Simulation summary

| Compound | Symmetry | System | Functional | Remark | ε_s | experimental value |
|---|---|---|---|---|---|---|
| vacancy-ordered double perovskite SnRb2Cl6 | - | -1.5% uniaxial deformation along [110] | DFT-PBEsol | - | 7.7 | - |
| hexagonal delafossite CuScO2 | - | - | DFT-PBEsol | - | 13.6 | - |
| AlGaCu2O4 | P2/m | in the unit cell of Cu2InAlO4 | DFT-PBEsol | doubtful | 11.6 | - |
| FeOCl-type ZrNBr | - | - | PBE+D3(BJ) | - | 16.7 | - |
| Mg2ZnO3 | P-3m1 | -3.6% uniaxial strain along [0001] | DFT-r2SCAN | - | 12.5 | - |
| TiHfO4 | F-43m | - | DFT (LDA) | - | 4.9 | TiHfO4 (Pbcn): static permittivity = 33.3 (ceramic, quenched (high) form) |
| KAlMo2O8 | P-3m1 | at 4.5 GPa | DFT-PBEsol | - | 6.7 | - |
| TlScS2 | P63/mmc | (10-10) in-plane biaxial strain of +2.4% | DFT-PBE | doubtful | 45.9 | - |